Q: What does r2SCAN+rVV10//rev-vdW-DF2 give for the reaction Ni(iPr-amd)2* → Ni(iPr-amd)* + iPr-amd* on Ni/Si-terminated NiSi(111) precovered with 2.6 H per nm² (1.54 nm² cell, iPr-amd: N,N'-diisopropylacetamidinate) (remark: the same calculation in rev-vdW-DF2 missed its lab check on clean surfaces' barriers; the layer rearranges into a higher form than its reference, and a lower one may exist)?
A: The transition-state energy relative to the gas-phase reactant is -3.67 eV and the transition-state energy relative to that on the clean surface, both referenced to the gas phase is -0.75 eV.

Q: What does DFT (r2SCAN) give for an ordered alloy with Al substituting for 1 of 6 Ga atoms in GaN (space group #186) (wurtzite-type, uncharged Ga₅AlN₆ cell in space group P31m, [0001] tensile loading with all other stresses relaxed to zero)?
A: The ΔV/V_0 at 13.6% tensile strain is 10.7 %, the ΔV/V_0 at 15% tensile strain is 12.3 % and the ΔV/V_0 at 17.5% tensile strain is 15.7 %.

Task: estimate the HSE06-D3(BJ)//r2SCAN+rVV10 with a ωB97M-V cluster correction result for the etch step (*N)2(*NH)SiF + H2O(g) → (*N)2SiF(OH)···*NH2 (H2O adding across the Si-N back bond (to *NH); biaxially strained by -2%) on β-Si3N4(0001) with 6.0 NH2 and 6.0 NH per nm² (1.44 nm² cell) (remark: not checked against measurements).
Answer: energy change on adsorption of the intact reactant (negative if bound) -0.42 eV and reaction energy from separated reactants to product 0.70 eV

Q: What does PBE0-D3(BJ)//ωB97X-D3(BJ) give for the gas-phase abstraction Ir(EtCp)(chd) + CH3 → Ir(cyclo[CH2CHCHCHCHCH])(EtCp) + CH4 (chd: 1,3-cyclohexadiene) (remark: the same calculation in ωB97M-V missed its lab check on transition metals' reaction enthalpies)?
A: The enthalpy change of the reaction at 298 K is -65.1 kJ/mol.

Q: What does r2SCAN-D4//ωB97X-D3(BJ) give for the gas-phase dissociative ionization e⁻ + NbMe5 → NbMe4⁺ + CH3 + 2 e⁻ (remark: not checked against measurements)?
A: The thermodynamic threshold (T = 0 K) is 7.83 eV.

Q: What does DD-RSH-CAM give for N on Te's site in 2H-MoTe2 (space group P63/mmc) (remark: this method missed its lab check)?
A: The most positive stable charge is 0.00 e and the minimum stable charge q_min is -1 e.

Q: What does RPBE//r2SCAN+rVV10 give for the reaction Al(acac)* + 2 F* → Al vacancy + AlF2(acac)(g) at a top Al atom (originally bonded to 2 O and 2 F) on amorphous Al2O3 with 7.2 F per nm² (1.11 nm² cell) (remark: not checked against measurements; one patch of a glass that a learned potential made; the surface is metastable, as it has a lower form)?
A: The E_des(etch product) is 0.67 eV.

Task: estimate the r2SCAN-D4//ωB97X-D3(BJ) result for the gas-phase dissociative ionization e⁻ + ZnHI → ZnH⁺ + I + 2 e⁻ (remark: not checked against measurements).
Answer: thermodynamic threshold (T = 0 K) 11.50 eV

Task: estimate the TASK on r2SCAN+rVV10 geometries result for FE PbZr₀.₅Ti₀.₅O₃ (tetragonal, P4mm, (001) orientation) between the O-terminated (101) faces of two RuO₂ electrodes shorted together (11 cation planes thick, ending in PbO, ordered alloy, rutile RuO2 strained to fit the film, single domain) (remark: the same calculation in r2SCAN+rVV10 missed its lab check; the electrode is strained by up to 5.5%; an interface reacted; includes any change in the interface's bonding).
Answer: n-type SBH difference between polarization states (away from minus toward the electrode) 1.06 eV

Q: What does r2SCAN+rVV10 give for one Ga atom on free-standing graphene with a four-atom hole (one C and its three neighbours) whose 6 rim atoms each carry one H (where it lands) (remark: this method missed its lab check)?
A: The atom–sheet distance, measured from the sheet's mid-plane is 1.79 angstrom.

Task: estimate the PBEsol + Boltzmann transport with a constant mean free path result for Sn₂Cu₅S₇ (space group #5) (r2SCAN-optimized geometry with lattice parameters b < c < a) (remark: not checked against measurements).
Answer: Δρ_⊥/ρ_0 (orbital, averaged over three axes, Bλ = 100 T·nm) 1.8 %, Δρ_⊥/ρ_0 (orbital, averaged over three axes, Bλ = 1000 T·nm) 41 %, longitudinal orbital MR (three-axis average, field × mean free path = 100 T nm) 1.1 % and longitudinal orbital MR (three-axis average, field × mean free path = 1000 T nm) 24 %

Task: estimate the HSE06//r2SCAN+rVV10 result for Si(100) 2×1 with both atoms of every dimer bearing one Cl, and F in place of 1.7 Cl per nm² (1.18 nm² surface cell) (remark: r2SCAN+rVV10 missed its lab check on level shifts).
Answer: valence band maximum of the slab's upper half relative to vacuum -6.64 eV and LUMO level of the upper half of the slab relative to vacuum -4.92 eV